* orthorhombic HfCoP in Pnma, r2SCAN structure, axes b < a < c: r2SCAN + SOC + Boltzmann transport with a constant mean free path (remark: the same calculation in r2SCAN missed its lab check; its Fermi surface is small, so slight doping could change this greatly) ordinary low-field Hall coefficient RH for B ∥ a at 295 K (negative for electrons) -215 ×10⁻¹⁰ m³/C, 295 K ordinary Hall coeff. (low field, B along b, − for electrons, + for holes) 26.9 ×10⁻¹⁰ m³/C, ordinary weak-field Hall coefficient at 295 K with the field along the c axis (negative for electron-like carriers) 130 ×10⁻¹⁰ m³/C, direction-averaged initial slope dρ_H/dB of the ordinary Hall resistivity at 295 K (negative if electron-like) -19.3 ×10⁻¹⁰ m³/C
* O at an interstitial site in a-Ga2O3, Fermi level at the conduction band minimum, against ½O2: DD-PBE0 (remark: a learned potential made the glass; not checked against measurements, and a related check on crystals missed) std. dev. of formation energy over sites, q = 0 0.26 eV, std. dev. of formation energy over sites, q = -2 0.42 eV
* 1T-HfS2, Cr substituting for Hf, with the pure elements as reservoirs: rev-vdW-DF2 with HSE06 band edges (remark: not checked against measurements) formation energy with the Fermi level at midgap 3.09 eV, favored charge state for the Fermi level at the gap center -1 e
* unsupported w-GaN(11-20) film (P6_3mc, 10 cation layers), at -2% biaxial strain, bare: r2SCAN+rVV10 (remark: not checked against measurements) σ11 for bulk material strained to match the film (axis 1 along the 5.08 Å in-plane cell edge, tension positive) -8.76 GPa, σ22 for bulk material strained to match the film (axis 2 in-plane and perpendicular to the 5.08 Å cell edge, tension positive) -7.40 GPa, absolute value of the bulk shear stress τxy at the film's strain (x along the 5.08 Å lattice vector, z along the film normal) 0.00 GPa, surface stress component parallel to the 5.08 Å lattice vector (positive = tensile) -0.07 N/m, surface stress perpendicular to the 5.08 Å cell edge (tensile positive) 0.20 N/m, shear surface stress abs(f12) (axis 1 along the 5.08 Å lattice vector) 0.00 N/m
* As in place of one Ti atom 4.7 Å below the Si-terminated C54-TiSi2(111) surface, axes a < b < c: rev-vdW-DF2 (remark: this method missed its lab check on pure metals; the clean surface is partly reconstructed) E_subst for As replacing Ti, with μ(As) = E(AsH3, gas) − (3/2)E(H2, gas) and μ(Ti) = E(solid Ti) per atom 3.41 eV
* 8-cation-layer brookite TiO2(010) slab in vacuum, indexed on a 9.2 × 5.4 × 5.1 Å cell, bare: r2SCAN+rVV10 (remark: not checked against measurements; the k-mesh can miss a band edge) E_vac − E_CBM(bulk) averaged over both faces 4.72 eV
* hydroxyl-terminated α-Al2O3(0001) at a bridging OH coverage of 15.3 nm⁻², F atom (in F5W; bonded to W; accepting an H bond from O; one of 4 alike) of the adsorbed product of the step O-H* + WF6 → O-WF5* + HF, coverage 0.73 per nm²: HSE06 ΔSCF on r2SCAN+rVV10 geometries (remark: not checked against measurements; the product may have lower forms) F 1s XPS chemical shift referenced to the F atom bonded to W in the free WF6 molecule -3.51 eV
* an O vacancy with added 2 F near the interface of amorphous Al2O3 on bixbyite In2O3(001), 2.4 Å into the bixbyite In2O3 from interface 1: DFT-HSE06 (remark: one site in one model; not checked against measurements) binding energy (positive if bound) relative to 2 separate atoms of interstitial F 7.2 Å into the bixbyite In2O3 (Fermi level at the VBM of bixbyite In2O3) -1.79 eV, binding energy (positive if bound) relative to 2 separate atoms of interstitial F 7.2 Å into the bixbyite In2O3 (Fermi level at mid-gap of bixbyite In2O3) 3.41 eV, binding energy (positive if bound) relative to 2 separate atoms of interstitial F 7.2 Å into the bixbyite In2O3 (Fermi level at the CBM of bixbyite In2O3) 3.94 eV
* non-crystalline In-Zn oxide of metal composition In:Zn = 1:5, Zn atom (bonded to 3 O; to 4 O without the defect; 2.75 Å from the defect) at an O vacancy holding one H (charge -1; as H on metal; the missing O was bonded to 4 Zn; nearest metals Zn at 1.8 Å, Zn at 1.9 Å, Zn at 2.1 Å, Zn at 2.7 Å and Zn at 3.1 Å): HSE06 on r2SCAN geometries (remark: such values missed their lab check; a learned potential made the glass; it may ionize in a larger cell; metals trap two of the electrons, and in HSE06 such forms are almost never as stable as charge +1) nuclear quadrupole coupling constant C_Q of ⁶⁷Zn 54.1 MHz
* alpha-quartz SiO2 in P3221, Pd on Si's site, net spin 1 μB at charge -1 and 0 μB at charge -2, in a metastable form at charge -1: HISS (remark: a lower state was found; such barriers missed their lab check, and real ones can be far lower) ΔEb for electron capture, q = -1 (classical, from potential energy curves along the configuration coordinate) 1.57 eV, Marcus barrier for electron capture in charge state -1 0.95 eV
* gaseous Nb(HCOO)Br4: ωB97X-D3(BJ) molecular dipole moment 1.09 D
* protolytic ligand substitution of IrF6(g) with (CH3)3CNH2(g) that produces Ir((CH3)3CNH)F5(g) and releases HF(g): ωB97X-D3(BJ) length of the reacting Ir–F bond in the first reactant 1.83 Å, BO_Mayer(Ir–F) of the reacting bond in reactant 1 0.96, Ir Hirshfeld charge (first reactant) 0.87 e, r(H-N) for the reacting bond of reactant 2 1.02 Å, Mayer bond order in reactant 2 of the H–N bond involved in the reaction 0.99
* free-standing ZrO2 slab (parent phase: polar orthorhombic Pca21, orientation: (011), cation layers: 8), polar axis c, 1×2 cell, with 1 × (OH⁻ added on the positive face and H⁺ added on the negative face) per 76 Å² cell: r2SCAN+rVV10 (remark: not checked against measurements) mean metal–ligand bond distance ⟨d⟩ in metal layer 7 numbered from the positive polar face 2.139 Å, mean metal–ligand bond distance ⟨d⟩ in metal layer 8 numbered from the positive polar face 2.076 Å
* an O vacancy with added Se near the interface of amorphous SiO2 on amorphous InGaZnO4 (model 2), 1.2 Å into the amorphous InGaZnO4 from interface 1: DFT-HSE06 (remark: one site in one model; a metastable level; the glass itself may hold the carrier; includes a wider rearrangement of the stack; its depth differs with its charge; this method missed its lab check) defect level (+2/+1) above EV of a-InGaZnO4 2.11 eV
* gas-phase dissociative electron attachment e⁻ + SiF2(NEtMe) → SiF2⁻ + NEtMe: ωB97M-V//ωB97X-D3(BJ) (remark: not checked against measurements) 0 K thermochemical limit for the reaction 1.62 eV
* C2H6* → 2 CH3* on the Si-terminated TiSi(210) surface (b < c < a): harmonic transition-state theory on RPBE//rev-vdW-DF2 log10(k_rev/s⁻¹) at 300 °C, per site at unit coverages -3.2, log10 of the reaction probability per incident gas molecule at 300 °C -28.3
* the transition state of the gas-phase protolysis Ni(acac)2 + HCl → Ni(acac)Cl + Hacac, triplet path; Hacac: acetylacetone (enol), acac: acetylacetonate: ωB97X-V length of the Ni-O bond being cleaved 2.01 Å, MBO(Ni–O) for the breaking bond 0.77, length of the H-Cl bond being cleaved 1.51 Å, MBO(H–Cl) for the breaking bond 0.60, Ni···Cl separation in the nascent bond 2.57 Å, Mayer's bond order for the nascent nickel-chlorine bond 0.37
* gaseous BMe(PH3), name: methyl(phosphine)boron: ωB97M-V//ωB97X-D3(BJ) B 2p contribution to the orbital occupied by the extra electron at the optimized anion geometry 43 %, B 2s contribution to the orbital occupied by the extra electron at the optimized anion geometry 21 %, H 1s contribution to the orbital occupied by the extra electron at the optimized anion geometry 16 %, proportion of the added electron's orbital lying outside the occupied shells of the free atoms at the optimized anion geometry 14 %, rms radius of the anion orbital holding the extra electron after geometry relaxation 2.2 Å
* surface dissociation step CH3CCH3* + * → CH3CCH2* + H* on Co/Si-terminated CoSi(100): optB88-vdW//rev-vdW-DF2 (remark: the same calculation in rev-vdW-DF2 missed its lab check) forward activation barrier from the adsorbed reactant 0.27 eV
* tetragonal (P42/nmc) Hf0.5Zr0.5O2 with Gd on 6.25% of the cation sites and compensating vacancies on 1.56% of the O sites, clamped to the polar phase's (111) plane at -3% biaxial strain, in its own lowest orientation, one quasi-random Hf15Zr15Gd2O63 cell: HSE06 on r2SCAN+rVV10 geometries (remark: the same calculation in r2SCAN+rVV10 missed its lab check; the tetragonal cell is distorted, and is tetragonal only on average) relative energy (polar Pca2_1 film = 0) -48.4 meV per formula unit
* bare WC(0001), ending in W, reaction Hf(NMe2)4 → Hf(NMe2)3* + NMe2* (Hf(NMe2)4 = tetrakis(dimethylamido)hafnium), 0.88 nm² cell, gas at 10 Pa: transition-state theory on optB88-vdW//r2SCAN+rVV10 (remark: r2SCAN+rVV10 missed its lab check on sticking probabilities; crowded by its periodic images; the product can fall back, so it assumes a further step that takes 1 s; with estimated vibrations) log10 of the net rate per site in s⁻¹ at 150 °C, ignoring competing reactions -7.8, log10 of the net rate per site in s⁻¹ at 250 °C, ignoring competing reactions -6.4, log10 of the net rate per site in s⁻¹ at 350 °C, ignoring competing reactions -5.5, log10 of the net rate per site in s⁻¹ at 450 °C, ignoring competing reactions -4.8
* a-InGaZnO4 (cooling rate 270 K/ps), 14 O atoms (those within 4 Å of the defect) at an O vacancy holding one H (charge -1; as H on metal; the missing O was bonded to 1 In, 1 Ga and 2 Zn; nearest metals Zn at 1.7 Å, Zn at 1.8 Å, Ga at 1.8 Å, In at 2.6 Å and Zn at 3.3 Å): DFT-r2SCAN (remark: not checked against measurements; a learned potential made the glass; it may ionize in a larger cell; metals trap two of the electrons, and in HSE06 such forms are almost never as stable as charge +1; without the cell's charged background, about 0.2 eV higher per unit of positive charge) average initial-state O 1s core-level binding energy shift relative to the same atoms in the defect-free structure -0.09 eV
* gas-phase silylation SiH2Cl2 + SiH2Cl2 → SiHCl2SiHCl2 + H2: transition-state theory with Eckart tunneling on ωB97M-V//ωB97X-D3(BJ) (remark: not checked against measurements) common logarithm of the high-pressure limiting rate coefficient in cm³ molecule⁻¹ s⁻¹ at 100 °C -53.1, common logarithm of the high-pressure limiting rate coefficient in cm³ molecule⁻¹ s⁻¹ at 200 °C -45.0, common logarithm of the high-pressure limiting rate coefficient in cm³ molecule⁻¹ s⁻¹ at 300 °C -39.7, common logarithm of the high-pressure limiting rate coefficient in cm³ molecule⁻¹ s⁻¹ at 400 °C -35.8
* Si-terminated IrSi(011) with one Ir atom 3.5 Å below the surface replaced by C, axes b < a < c, C relaxes off the site: RPBE on rescaled rev-vdW-DF2 geometries (remark: the same calculation in rev-vdW-DF2 missed its lab check on pure metals; a whole plane shifted sideways, so it may depend on the slab's size) substitution energy E_subst with CH4 gas minus 2 H2 as the C source and solid Ir as the Ir sink 4.50 eV